Simulation summary

## cubic scandium oxide (space group #206), interstitial copper atom (Cu_i)
DD-RSH-CAM results
remark: this charge state isn't settled
shortest Cu–O separation, defect charge +3: 1.98 Å
shortest Cu–O separation, defect charge +2: 2.00 Å
shortest Cu–O separation, defect charge +1: 2.10 Å

## polar orthorhombic hafnium oxide (space group #29), interstitial copper atom (Cu_i)
HSE results
shortest Cu–O separation, defect charge +3: 1.78 Å
shortest Cu–O separation, defect charge +2: 1.84 Å
shortest Cu–O separation, defect charge +1: 1.88 Å
shortest Cu–O separation, defect charge -1: 2.01 Å